Simulation summary

## first transition state encountered when liquid water cleaves the Si-O bond of Si(OH)3-OSiH3 (a cluster representing SiO2), 2 further explicit waters, in pure water, associative path; at this point: Si-O forms
B3LYP-D4/C-PCM results
Si-O distance (bond to the leaving group): 1.676 Å
magnitude of the imaginary frequency: 104 cm-1
Si-O distance (forming bond): 2.220 Å
angle between the forming bond and the bond to the leaving group: 178 degrees

## TS2 structure on the Si–O cleavage pathway of SiF3-OSiH3 (a molecular model of SiO2) reacting with H2SO4 in water, 3 further explicit waters, etchant at 1 mol/L, its parts already together, associative path; at this point: H transfer
B3LYP-D4/C-PCM results
Si-O distance (bond to the leaving group): 1.814 Å
magnitude of the imaginary frequency: 225 cm-1

## intermediate in the aqueous cleavage of the Si-O bond of SiH-O at a corner of the cage Si4O6, whose other corners bear H (a cluster model of hydrogen silsesquioxane) by F⁻, 3 further explicit waters, etchant at 1 mol/L, associative path; at this point: adduct
B3LYP-D4/C-PCM results
Si-O distance (bond to the leaving group): 1.872 Å
Si-F distance (new bond): 1.707 Å
angle between the new bond and the bond to the leaving group: 174 degrees

## first transition state in the aqueous cleavage of the Si-O bond of SiF3-OSi(OH)3 (a cluster model of SiO2) by NH2OH (by its O), 3 further explicit waters, etchant at 1 mol/L, associative path; at this point: Si-O forms and H transfer
B3LYP-D4/C-PCM results
Si-O distance (bond to the leaving group): 1.595 Å
magnitude of the imaginary frequency: 156 cm-1
Si-O distance (forming bond): 2.211 Å
angle between the forming bond and the bond to the leaving group: 88 degrees

## third transition state in the aqueous cleavage of the Si-O bond of Si(OSiH3)(OH)2-OSiH3 (a cluster model of SiO2) by HF with H3O⁺, 3 further explicit waters, etchant at 1 mol/L, its parts already together, associative path; at this point: H transfer
B3LYP-D4/C-PCM results
Si-O distance (bond to the leaving group): 1.824 Å
magnitude of the imaginary frequency: 433 cm-1

## gaseous Si(OH)3, name: trihydroxosilicon
ωB97X-D3(BJ) results
Si-O distance (center to ligand): 1.646 Å
O-Si-O angle: 108 degrees

## first intermediate in NH3-induced Si–O bond rupture in water for a Si(OH)2F–OSi(OH)3 cluster representing SiO2, 3 further explicit waters, etchant at 1 mol/L, associative path; at this point: adduct
B3LYP-D4/C-PCM results
Si-O distance (bond to the leaving group): 1.654 Å
Si-N distance (new bond): 1.951 Å
angle between the new bond and the bond to the leaving group: 88 degrees

## gas-phase TS connecting the reactants Si(CH3)3(OCH3) and Si(NH2)(OSiH3)3 with the products Si(CH3)3(NH2) and Si(OCH3)(OSiH3)3, singlet path; second reactant: a molecular model of an amino group on oxide; surface modeled: silicon oxynitride
ωB97X-D3(BJ) results
Si-O distance (forming bond): 1.84 Å
Si-O Mayer bond order (forming bond): 0.74

## second intermediate in the aqueous cleavage of the Si-O bond of SiF3-OSi(OH)3 (a cluster model of SiO2) by OH⁻ with N(CH3)4⁺, 3 further explicit waters, etchant at 1 mol/L, its parts already together, associative path; at this point: adduct
B3LYP-D4/C-PCM results
Si-O distance (bond to the leaving group): 1.713 Å

## first transition state for Si–O bond cleavage in Si(OSiH3)(OH)2-OH (SiO2 cluster model) by H3PO4 in water, 3 further explicit waters, etchant at 1 mol/L, associative path; at this point: Si-O forms and H transfer
B3LYP-D4/C-PCM results
Si-O distance (bond to the leaving group): 1.712 Å
magnitude of the imaginary frequency: 799 cm-1
Si-O distance (forming bond): 1.896 Å
angle between the forming bond and the bond to the leaving group: 86 degrees

## the second intermediate in the aqueous cleavage of the Si-O bond of Si(OSiH3)2F-OSiH3 (a cluster model of SiO2) by HF with acetic acid, 3 further explicit waters, etchant at 1 mol/L, its parts already together, associative path; at this point: adduct
B3LYP-D4/C-PCM results
Si-O distance (bond to the leaving group): 1.903 Å

## 3rd TS of Si-O scission in SiO2 wet etching (etchant HF, water solvent, cluster model Si(OH)2F-OSiH3), 3 further explicit waters, etchant at 1 mol/L, associative path; at this point: Si-O breaks
B3LYP-D4/C-PCM results
Si-O distance (bond to the leaving group): 2.235 Å
magnitude of the imaginary frequency: 146 cm-1